Calculated properties

Q: What does r²SCAN+rVV10 give for the reaction Si-H + HF → Si-F + H2 of one molecule with one Si-H bond in amorphous SiCN:H with a hydrogen content of 39 at.% (simulation cell Si36N22C28H54) (at one 1.49 Å bond picked for a low transition state, with the attacked Si bonded to 1 H, 2 N and 1 C, and the leaving H to 1 Si, at the transition state) (remark: the glass is a bond-switching model; other bonds change too; the highest of 2 saddles)?
A: The atoms-in-molecules (AIM) charge on the Si undergoing attack is 2.83 e, the Bader charge of the leaving hydrogen is -0.01 e, the q_Bader(F of the molecule) is -0.87 e and the Bader charge on the transferred H atom is 0.01 e.

Task: estimate the RPBE//rev-vdW-DF2 result for the dissociation of adsorbed TiI4 into adsorbed TiI3 and I on the Si/Ti-terminated Ti5Si3(0001) surface (remark: this method puts whole depositions too far uphill; its magnetic state may differ from rev-vdW-DF2's; the program warned about an electronic state).
Answer: surface reaction energy ΔE, each adsorbate in its own cell -2.34 eV